r2SCAN gives Rb2MgI4 (I4/mmm) (remark: doubtful: two programs disagree under PBEsol) a directionally averaged hole effective mass (harmonic mean) of 1.459 m0.

PBEsol predicts that monoclinic Na₄H₄ClF₇ (Cm) (remark: doubtful) has a directionally averaged hole effective mass (harmonic mean) of 5.460 m0.

PBEsol gives monoclinic lutetium digermanate (C2/m) (remark: doubtful) a directionally averaged hole effective mass (harmonic mean) of 2.646 m0.

TASK gives hexagonal nickelous chloride (P6₃mc) (remark: doubtful) a directionally averaged hole effective mass (harmonic mean) of 1.289 m0.

TASK predicts that Cs2BaI4 (C2/m) has a directionally averaged hole effective mass (harmonic mean) of 1.201 m0.

HSE06 predicts that LaCrCl3F3 (Fmm2) (remark: doubtful) has a directionally averaged hole effective mass (harmonic mean) of 1.442 m0.

PBEsol gives monoclinic ordered Mg₀.₈Zn₀.₂S₀.₈Te₀.₂ (Cm) a directionally averaged hole effective mass (harmonic mean) of 0.309 m0.

r2SCAN gives orthorhombic Cu₂SiSe₃ (Cmc2₁) a directionally averaged hole effective mass (harmonic mean) of 0.665 m0.

LDA predicts that a two-dimensional structure of monoclinic ordered In₀.₇₅Ga₀.₂₅Se (Pm) (2 layers) (remark: doubtful) has a directionally averaged hole effective mass (harmonic mean) of 2.204 m0.

LDA gives Cu2CdGeS4 (I-42m) a directionally averaged hole effective mass (harmonic mean) of 0.212 m0 and a 50th-percentile optical transition energy of 4.016 eV.

r²SCAN+rVV10 gives a two-dimensional structure of rhombohedral titanium(II) chloride (R3m) (3 layers) a directionally averaged hole effective mass (harmonic mean) of 0.599 m0.

optPBE-vdW gives triclinic Cd₄At₇Cl (P1) a directionally averaged hole effective mass (harmonic mean) of 0.448 m0.

HSE03+SOC gives orthorhombic YBi₃O₄Se₂ (Amm2) a directionally averaged hole effective mass (harmonic mean) of 0.470 m0 and a mixing energy relative to Bi₂O₂Se and Y₂O₂Se in the I4/mmm structure of 1.225 meV atom⁻¹.

LAK predicts that monoclinic Cs₂BeO₂ (C2/m) has a directionally averaged hole effective mass (harmonic mean) of 4.523 m0.

MS1 predicts that LaBiTe (Pnma) has a directionally averaged hole effective mass (harmonic mean) of 0.324 m0.

AM05 gives cubic BaCuAs (P2₁3) a directionally averaged hole effective mass (harmonic mean) of 0.747 m0.

LDA predicts that tetragonal ordered Cd₀.₅Zn₀.₅SiAs₂ (I4̄) has a directionally averaged hole effective mass (harmonic mean) of 0.131 m0.

PBEsol predicts that tetragonal Be₂Zn₃SSe₄ (I4̄m2) has a directionally averaged hole effective mass (harmonic mean) of 0.340 m0, a modulus of rigidity (Hill average) of 36.53 GPa, an aggregate Young's modulus Y (VRH) of 93.99 GPa, an elastic modulus C11 of 128.1 GPa and an elastic modulus C12 of 32.93 GPa.

HSE06 predicts that AuAlGeSe4 (C2) (remark: doubtful) has a directionally averaged hole effective mass (harmonic mean) of 1.249 m0.

rVV10 predicts that a sheet of C3NH5Br (P-1) (2 layers) (remark: doubtful) has a directionally averaged hole effective mass (harmonic mean) of 8.048 m0.

LDA gives triclinic YPSe₄ (P1̄) (remark: doubtful) a directionally averaged hole effective mass (harmonic mean) of 1.091 m0.

PBEsol predicts that orthorhombic SrAu₂SnSe₄ (I222) has a directionally averaged hole effective mass (harmonic mean) of 0.444 m0.

r²SCAN+D3(BJ) predicts that CuBiO2 (C2/m) (remark: doubtful) has a directionally averaged hole effective mass (harmonic mean) of 2.128 m0.

LDA predicts that a two-dimensional structure of rhombohedral Ge₆SnSe₈ (R3̄) (1 layer) has a directionally averaged hole effective mass (harmonic mean) of 0.473 m0.